Computed values

Calculations on the recoil ejection of Cl from the surface of Si(111):H (1 H per top Si) + 5.2 HCl/nm² (T = 0 K, cell area A = 1.15 nm², outward recoil ⊥ surface, outermost Cl bound to 1 surface Si) with PBEsol on r2SCAN geometries (remark: the same calculation in r2SCAN missed its lab check on differences between elements' cohesive energies) yield an unrelaxed binding energy of Cl (cost of removal as a neutral atom, all atoms fixed) of 4.73 eV.

Calculations on the reaction MoO2Br2* → MoOBr2* + O* on Mo(321) with harmonic transition-state theory on rev-vdW-DF2 (remark: this method missed its lab check on barriers; it probably has a faster way to split; further bonds break past the saddle) yield a 200 °C forward rate constant, log10(k/s⁻¹) of 10.7, a 300 °C forward rate constant, log10(k/s⁻¹) of 11.1, a 400 °C forward rate constant, log10(k/s⁻¹) of 11.4 and a log₁₀ of the surface reaction probability per collision from the gas phase at 300 °C of 0.0.

With r2SCAN+rVV10, we obtain for a Pca2_1 ZrO2 (001) slab in vacuum (2 cation layers) (polar c axis, OH⁻ groups added to the positive face and H⁺ ions to the negative face, 1 of each per 27 Å² surface cell) (remark: the same calculation in HSE06 missed its lab check; it may have no barrier to the lower form; sensitive to the arrangement of H; only metastable; the k-mesh can miss a band edge) an IE from the bulk valence band edge (P⁺ face) of 6.91 eV and an ionisation energy from the bulk band edge (polarisation's negative face) of 6.62 eV.

Calculations on AlH(N(CH3)2)2 adsorbed on Al-terminated RuAl(100) with rev-vdW-DF2 yield an Al–H bond distance in the adsorbate of 1.73 Å.

With r2SCAN+rVV10, we obtain for the reaction AsH3(g) → AsH2* + H* (dissociative adsorption) at the two atoms of one dimer (bare Ge and bare Ge) on clean Si(001)-2×1 (2.36 nm² cell) (remark: this method missed its lab check on barriers; the adsorbed state is at another site) a barrier height referenced to the adsorbed state of 0.81 eV.

Calculations on a vacancy on the nitrogen sublattice paired with zinc at the aluminum position in wurtzite aluminum nitride (P63mc, no. 186) (charge-state-specific ground-state geometry) with DFT (r2SCAN) (remark: not checked against measurements) yield a (1+/0) defect level above the top of the valence band of 0.93 eV, a pressure coefficient of the (+1/0) transition level relative to the valence band maximum of -30 meV/GPa and a ∂(E_CBM − ε(+1/0))/∂P of 72 meV/GPa.

With CCSD(T)//ωB97X-D3(BJ), we obtain for the appearance of F⁺ from gaseous SiHFBr under electron impact (co-products: SiHBr + 2 e⁻) (remark: not checked against measurements) a 0 K thermochemical limit for the reaction of 22.38 eV.

Calculations on BaPtSi3 (I4mm, no. 107) (geometry optimized at the r²SCAN level) with r2SCAN + Boltzmann transport with a constant mean free path (remark: this method missed its lab check) yield an ordinary Hall coefficient R0 at 295 K in a weak field parallel to a (negative for electron-like carriers) of 0.937 ×10⁻¹⁰ m³/C, an initial slope dρ_H/dB of the ordinary Hall resistivity at 295 K for B ∥ c (negative if electron-like) of 3.52 ×10⁻¹⁰ m³/C and a direction-averaged initial slope dρ_H/dB of the ordinary Hall resistivity at 295 K (negative if electron-like) of 1.80 ×10⁻¹⁰ m³/C.

With PBE0-D3(BJ)/SMD//B3LYP-D4, we obtain for CH3C(O)OOH + Si(GeH3)(SiH3)2(SiH2OH) → CH3COOH + Si(GeH3)(SiH3)2(OSiH2OH) (in water) (undissociated solutes at 1 mol L⁻¹ in pure water, no explicit solvent molecules) (remark: checked against only a few measurements) a Gibbs free energy change for the reaction at 25 °C of -472.5 kJ/mol.

Calculations on the reaction Ru(chd)(CO)3 → C9H7O3Ru* + H* (by C-H scission; Ru(chd)(CO)3 = tricarbonyl(1,3-cyclohexadiene)ruthenium) at a full inhibitor layer of 3-hexyne (bound by hexyne → C6H9* + ½ H2; 3.2 per nm²), less one molecule per cell, on bare Ru(0001) surface (1.57 nm² supercell, gas pressure 10 Pa) with transition-state theory on rev-vdW-DF2//r2SCAN+rVV10 (remark: not checked against measurements; with estimated vibrations) yield a base-10 logarithm of the unimolecular rate constant from the adsorbed state in s⁻¹ at 250 °C of -1.8.

Calculations on the decomposition of adsorbed SiOC(CF3)(CHC(CF3)(O)) to adsorbed hexafluoroacetylacetonate and an adsorbed silicon atom on Cu(111) (hfac: hexafluoroacetylacetonate) with r2SCAN+rVV10//rev-vdW-DF2 (remark: the same calculation in rev-vdW-DF2 missed its lab check; only an estimate, as no saddle converged) yield an ETS − EIS, with the adsorbed reactant as initial state of 0.69 eV.

Calculations on the reaction O-[C3H9Si]* + MoO2Cl2 → O-MoO2Cl* + [C3H9Si]Cl at a full inhibitor layer of (dimethylamino)trimethylsilane (bound by SiMe3(NMe2) + H* → SiC3H9* + C2H7N; 3.4 per nm²), less one molecule per cell, on amorphous InGaZnO4 with 6.9 OH/nm² (1.16 nm² supercell, gas pressure 10 Pa) with transition-state theory on rev-vdW-DF2//r2SCAN+rVV10 (remark: not checked against measurements; an unconfirmed saddle; one patch of a glass that a learned potential made; other bonds change too; the slab has a lower form; with estimated vibrations) yield a lg(r_net / s⁻¹) per site, competing pathways excluded, T = 250 °C of -8.0, a lg(r_net / s⁻¹) per site, competing pathways excluded, T = 400 °C of -6.2 and a lg(r_net / s⁻¹) per site, competing pathways excluded, T = 550 °C of -5.0.

With rev-vdW-DF2, we obtain for an AbC AbC-stacked parallel PtSe2-on-SnS2 heterobilayer (stacking notation starts at the bottom, capitals mark anions, common in-plane lattice imposed on the layers) (remark: not checked against measurements) a calculated band gap of 0.32 eV.

With r2SCAN-D4//PBE0-D3(BJ), we obtain for the gas-phase reaction Sr(Me-amd)2 → Sr(Me-amd) + Me-amd (Me-amd: N,N'-dimethylacetamidinato) (remark: not checked against measurements) an enthalpy of bond dissociation at 298 K of 371.8 kJ/mol.

Calculations on Ti on Hf's site (2.6 Å into the amorphous HfO2 from the electrode's outer plane; nearest its centre are Ti at 0.0 Å, O at 1.8 Å and O at 2.0 Å) in a stack of TiN(001)–amorphous HfO2–TiN(001) junction with O added at an areal density of 5.2 nm⁻² with PBEsol on r2SCAN geometries (remark: atoms' shifts narrowly missed their lab check; one small model of the interface; the stack has a lower, rebuilt form) yield a change in initial-state Ti 2p binding energy caused by the defect at one atom 3.4 Å from its centre of 0.01 eV, a change in initial-state Hf 4f binding energy caused by the defect at one atom 3.4 Å from its centre of 0.07 eV and a change in initial-state Ti 2p binding energy caused by the defect at one atom 3.5 Å from its centre of -0.04 eV.

With r2SCAN+rVV10//rev-vdW-DF2, we obtain for the dissociation of adsorbed CH3NHCH2CH into adsorbed CH3NHCH2C and H on Ni(111) (remark: the same calculation in rev-vdW-DF2 missed its lab check) an ETS − EIS, with the adsorbed reactant as initial state of 0.50 eV.

With hybrid DFT (HSE06), we obtain for interstitial H in a stack of monoclinic HfO2(010) between W(110) electrodes (2.0 Å from the electrode's outer plane at interface 1, 9.4×10¹³ per cm²) (remark: one site in one model) a number of electrons transferred from the defect to the electrode (Bader) of -0.44 and a Bader charge of the H atom of -0.62 e.

With DD-PBE0 + transition-state theory with r2SCAN prefactors, we obtain for oxygen vacancy point defect in non-crystalline In2O3 (180-atom supercell, sample 3) (remark: a learned potential made the glass; not checked against measurements) an Arrhenius activation energy of the defect diffusivity (q = +2, 100–400 °C) of 1.12 eV and a log10 of the diffusion pre-exponential factor D0 in cm²/s, charge state +2, 100 to 400 °C of -2.1.

With RPBE//rev-vdW-DF2, we obtain for the reaction between adsorbed Si2H6 and one fluorine adatom giving surface-bound SiH3SiH2 and HF on the Si-terminated (011) face of MnP-structured RhSi (axes chosen so that b < a < c) (remark: the barrier may be far too high, as the path may not begin at the reactant's lowest pose; probably too high; only an estimate, as no saddle converged) an activation energy relative to the separately adsorbed reactants of 0.89 eV.

Calculations on Co(acac)3 adsorbed on Si-terminated CoSi2(111) (acac: acetylacetonate) with RPBE//rev-vdW-DF2 (remark: the same calculation in rev-vdW-DF2 missed its lab check) yield an adsorption energy, with more negative values meaning stronger binding of 1.53 eV and a formation energy ΔEf with respect to solid cobalt and gaseous CH4, H2O and H2 of 20.68 eV.

Calculations on the gas-phase reaction MoOF4 + Si(NH2)4 → Mo(NHSi(NH2)3)(OH)F4 (second reactant: a molecular model of an amino group; surface modeled: silicon nitride) with ωB97X-D3(BJ) yield a Hirshfeld charge of Mo in the first reactant of 1.13 e, a d(H–N) of the reacting bond in the second reactant of 1.01 Å and a Mayer bond index for the H-N bond that reacts in the second reactant of 0.95.

With r2SCAN-D4//PBE0-D3(BJ), we obtain for the gas-phase reaction Ti(NMe2)3(NSi2H6) → Ti(NMe2)3 + NSi2H6 (NSi2H6: disilylamido) (remark: not checked against measurements) an enthalpy of bond dissociation at 298 K of 419.0 kJ/mol.

Calculations on the HF-mediated splitting of the In–O bond in the In(OH)2(H2O)-OSi(OH)3 cluster model of indium silicate in aqueous media (with 3 extra explicit water molecules and 1 M etchant, route where the new group first attaches to the metal) with PBE0-D3(BJ)/SMD//B3LYP-D4 (remark: this method missed its lab check; the change with temperature is unreliable; the metal has fewer neighbors than in many solids, so may react far more easily than its film; the metal may hold too few waters; ωB97M-V's barriers on metals are below measured ones; forms with a further bridge, which can be much lower, were left out) yield a decadic logarithm of the Eyring–Polanyi rate per bond in s⁻¹ at 80 °C with etchant at 1 mol dm⁻³ of 8.5.

With HSE06 ΔSCF, we obtain for an O atom (bonded to 2 Si at 1.62 to 1.64 Å with an angle of 142°; 3.5 Å from the defect's centre; 1.4 Å into the amorphous SiO2 from the interface) at a Si dangling bond (backed by three Si, a model of the Pb1 centre) (charge +1; 1.4 Å into the Si from the interface) in a stack of Si(001) with an overlayer of SiO2 (model 2) (remark: atoms' shifts narrowly missed their lab check; one small model of the interface) an O 1s chemical shift relative to the same atom in the absence of the defect of 0.50 eV.